DFT results

Y3RhGa3Si2 (P-62m), (10-10) surface, 5.9 Å film by DFT-PBEsol -> WF 3.3 eV
hexagonal ordered Ba0.5Sr0.5RuO3 (P6_3/mmc) by SevenNet-l3i5 (machine-learned potential) -> elastic tensor component C44 39.83 GPa, highest phonon frequency at q = 0 for the cell used in the calculation 654.0 cm-1, polycrystalline Poisson's ratio ν (Hill average) 0.329, longitudinal acoustic velocity (polycrystalline average) 5.342 km/s, S-wave velocity of the polycrystalline material 2.700 km/s, elastic Debye temperature θD 377.6 K
Hf2ZnIn, (110) film, about 8 Å thick, with Ga for the outermost In by DFT-r2SCAN -> WF 3.8 eV
Nb8Ru, (101) film, about 9 Å thick ({310} on the underlying cubic axes), with Zr for the outermost Nb by DFT-HSE06 -> WF 3.2 eV